PBE0-1/3 gives MgCd2Sn2S5 [R-3m] a theoretical E_gap of 1.76 eV.
r2SCAN+D3(BJ) gives CuO2F [C2221] (-3% biaxial strain in the (001) plane, other dimensions held) a theoretical E_gap of 0.00 eV.
HSEsol gives AuCl3 [P21/c] a theoretical minimum vertical band gap of 2.645 eV.
PET-OMAD-S (machine-learned potential) predicts that tetragonal AsCuSe4 [I4_1md, #109] has a formation enthalpy of 0.17 eV per atom.
r2SCAN meta-GGA predicts that hexagonal Cl2CsHgNO3 [P6_3/mmc, #194] ((10-10) plane strained biaxially by -0.5%) has a volume of 21.6 A^3/atom.
DFT (PBEsol) gives monoclinic Cd2Ge3 [C2/m, #12] an average DOS within approximately ±0.2 eV of the Fermi level of 0.437 states/eV per atom.
DFT (PBEsol) gives cubic AlCo8Fe4Si3 [Pm-3m, #221] ((001) plane strained biaxially by -1.5%) an average DOS within approximately ±0.4 eV of the Fermi level of 0.954 states/eV per atom, a near-E_F spin polarization of -61.20 %, a maximum spin magnetic moment on a single atom of 2.704 μB, a strain energy per atom of 3.546 meV per atom and an average in-plane stress (σ_xx + σ_yy)/2 (tensile > 0) of -2.949 GPa.
SCAN gives monoclinic C4H12Cl2PtS2 [P2_1/c, #14] a conduction-band effective mass of 1.32 mₑ.
r2SCAN+D3(BJ) predicts that monoclinic I6NaTa [C2/m, #12] (+2% (010) biaxial strain, out-of-plane dimension fixed) has a strain energy per atom of 2.966 meV per atom and an average in-plane stress (σ_xx + σ_yy)/2 (tensile > 0) of 0.577 GPa.
PET-OMAD-S (machine-learned potential) predicts that trigonal Hf3Sn2Ta [P-3m1, #164] has a volume of 20.2 A^3/atom.
revM11 predicts that ThOI2 [R3m] has a theoretical E_gap of 7.45 eV.
MACE-MPA-0 (machine-learned potential) gives tetragonal MnPd5Si [P4/mmm, #123] an elastic tensor component C44 of 65.99 GPa, a Poisson's ratio from the Hill-averaged bulk and shear moduli of 0.318, an isotropic aggregate V_P of 4.956 km/s, a polycrystalline shear wave velocity of 2.562 km/s and a θ_D from elastic constants of 343.2 K.